Computed values

formula	space group	case	method	remark	result
intermetallic TaV2Co5	Cmmm	-	GGA-PBEsol	-	cell volume per atom 11.6 Å³ per atom
intermetallic FePt8	I4/mmm	(100)-oriented surface, film 8.3 angstroms in thickness	r²SCAN	-	⟨dNN⟩ 2.674 Å; slab thickness between the outermost nuclei 6.787 Å; minimum distance between any two atoms 2.632 Å
Mo4SSe6Te	P3m1	neutral selenium self-interstitial (Se_i), 48-site supercell	HSE06+D3(BJ)	doubtful: the cells may differ in a second way, such as a distortion that only some of them made, so their differences needn't come from the stated change	computed widest band gap in the vicinity of the Fermi level 0.359 eV; computed gap between the highest occupied and lowest unoccupied levels 0.359 eV
yttrium scandium indium nitride YSc4In3N8	P2/m	lutetium replacing scandium (Lu_Sc) (site 2 of 2), 1 out of 12	r²SCAN	-	unit-cell edge length a 7.936 Å; cell parameter along the b axis 3.281 Å; c 8.051 Å; mean dopant–neighbour distance over the 6 closest atoms 2.324 Å; atomic volume change ΔΩ/Ω0 0.669 %
Au8InSn2	C2/m	(100) surface, 7.4 Å film	GGA-PBEsol	-	⟨dNN⟩ 2.793 Å; slab thickness between the outermost nuclei 6.266 Å; minimum distance between any two atoms 2.701 Å
strontium telluride Sr4Te3	R-3m	neutral tellurium vacancy (V_Te) (site 2 of 2), 28-atom cell, Sr-rich growth conditions	DFT-LDA	doubtful: it includes the strain energy of another functional's geometry	formation energy 1.31 eV
MgCd2SSe2	Cmc2_1	(010)-oriented surface, film 10.9 angstroms in thickness	GGA-PBEsol	-	computed direct gap Eg,dir 1.692 eV
Heusler LiRhGa2	-	iridium replacing rhodium (Ir_Rh), 1 out of 8	GGA-PBEsol	-	density of electronic states g(E) within roughly 0.4 eV on either side of the Fermi level 0.385 states/eV per atom
scandium rhodium copper silicide ScRhCuSi2	I-4m2	neutral copper-on-rhodium antisite (Cu_Rh), 25-atom supercell, referenced to the pure elements	DFT-LDA	doubtful: it includes the strain energy of another functional's geometry	formation energy 1.05 eV
Y5AuTe4	I4/m	(001) surface, 6.1 Å film	rMS-RPBEl	doubtful: it includes the strain energy of another functional's geometry	surface formation energy 0.41 J m-2
HfNb2Se6	C2/m	sheet, 1 layer	r²SCAN+D3(BJ)	-	enthalpy of formation -1.03 eV/atom
hafnium chromium nitride Hf2CrN3	Immm	(001)-oriented surface, film 4.6 angstroms in thickness	r²SCAN	-	computed band gap Eg 0.00 eV
ZrMn6AlIn4Sn	P-6m2	-	r²SCAN	-	cell volume per atom 18.6 Å³ per atom
Al2B4N5As	R3	neutral N vacancy (site 2 of 3), 48-atom cell, from the pure elements	PET-OMat-S (machine-learned potential)	-	formation energy 4.50 eV
yttrium iridium silicide Y2IrSi2	C2/m	rhodium replacing iridium (Rh_Ir), 1 out of 6	r²SCAN	-	substitutional energy 0.01 eV
USbTe	P4/nmm	(100) surface, 8.5 Å film	r²SCAN	-	magnetization M 0.87 μB per atom
rubidium nickel fluoride Rb2NiF4	I4/mmm	aluminum replacing nickel (Al_Ni), 1 out of 4	r²SCAN	-	M_tot per cell 1 μ_B; maximum spin magnetic moment on a single atom 1.721 μ_B
MgCu2SiSSe3	Cm	-	PET-OMat-S+D3(BJ) (machine-learned potential)	-	bulk modulus B 72 GPa
titanium tungsten phosphide TiWP2	P-3m1	-	SevenNet-l3i5 (machine-learned potential)	-	lowest zone-centre optic mode frequency (negative when imaginary) 140.6 cm^-1
RbKTlFeO4	I-4	-	GW (G₀W₀@r²SCAN)	not the ground state	computed band gap Eg 1.50 eV
intermetallic FePd3Cu	Cmcm	(100)-oriented surface, film 3.9 angstroms in thickness	HSE	-	vacuum work function 4.77 eV
Ag2In2Se3Te	C2	-	HSE	-	computed widest band gap in the vicinity of the Fermi level 0.959 eV; computed gap between the highest occupied and lowest unoccupied levels 0.959 eV
intermetallic Mg3WPt12	P4/mmm	neutral platinum vacancy (V_Pt) (site 2 of 5), 32-atom supercell, referenced to the pure elements	optB86b-vdW	doubtful: it includes the strain energy of another functional's geometry	formation energy 1.75 eV
potassium rhodium selenide KRhSe2	R3m	-	r²SCAN+D3(BJ)	-	computed direct gap Eg,dir 1.232 eV